Computed values

B3LYP-D4/C-PCM with no outer waters gives the [Ba(NH₃)(OH)(H₂O)₆]⁺ cation in water (distorted square antiprismatic, singlet) a bond length from Ba to ammonia of 2.903 Å, a bond length from Ba to hydroxide of 2.782 Å, a shortest bond length from Ba to water of 2.796 Å and a longest bond length from Ba to water of 2.928 Å.